Computed values

ScFeC2 in P4/nmm
functional: r²SCAN
total magnetic moment per atom: 0.00 μB per atom

CaCu2O2 in Pnma
functional: an optimally tuned hybrid (PBE-based, with a spin-orbit correction)
calculated Eg^dir − Eg (optimally tuned hybrid): 0.06 eV

PbZrO4 in P2/c, temperature: 300
functional: Boltzmann equation in r2SCAN
κl,avg (300 K, phonon BTE, r2SCAN): 9.12 W m⁻¹ K⁻¹
lattice contribution to the thermal conductivity along the least conducting axis at 300 K, calculated by solving the BTE with the r²SCAN functional: 7.20 W m⁻¹ K⁻¹
ratio of κL in the most conductive direction to that in the least conductive at 300 K (Boltzmann transport, r²SCAN): 1.50
average frequency-normalised phonon linewidth at 300 K (Boltzmann transport, r2SCAN): 1.73 %
ratio of coherence conductivity κc to total lattice thermal conductivity κL at 300 K (BTE with the r2SCAN functional): 3.92 %

FeNi15Zn4 in P4/mmm
functional: r²SCAN
volume per atom: 11.0 A^3/atom